HSE06 run on In1 S1 Si1 in #166 finished: net spin moment = 0.00 μB/atom
r2SCAN run on B4 Mg1 Mn1 in #65 finished: net spin moment = 0.00 μB/atom
r2SCAN+rVV10 run on Ag2AsOF5 in Imm2 finished: net spin moment = 0.00 μB/atom
r2SCAN+rVV10 run on Br1 Ga1 I3 Na1 in #19 finished: net spin moment = 0.00 μB/atom
r2SCAN run on Hf1 Mo1 Ti1 in #63 finished: net spin moment = 0.00 μB/atom
r2SCAN+rVV10 run on Ba2Si in Pnma finished: net spin moment = 0.00 μB/atom
r2SCAN run on C3 In1 Zr4 in #166 finished: net spin moment = 0.00 μB/atom
r2SCAN run on tetragonal WO3 in #130 finished: net spin moment = 0.00 μB/atom
r2SCAN+rVV10 run on Sb4 Se1 Te2 in #166 finished: net spin moment = 0.00 μB/atom
r2SCAN+rVV10 run on Na2 S1 in #160 finished: net spin moment = 0.00 μB/atom
r2SCAN run on Cu1 Hf4 Si4 in #12 finished: net spin moment = 0.00 μB/atom
r2SCAN+rVV10 run on Ba4 Bi1 K1 P2 in #140 finished: net spin moment = 0.00 μB/atom
r2SCAN run on N1 Sb1 Zr2 in #194 finished: net spin moment = 0.00 μB/atom
r2SCAN+D4 run on Bi1 S2 in #12 finished: net spin moment = 0.00 μB/atom
r2SCAN run on Ge1 Pb3 Zr5 in #193 finished: net spin moment = 0.00 μB/atom
r2SCAN run on Sn3O2F2 in P-421c finished: net spin moment = 0.00 μB/atom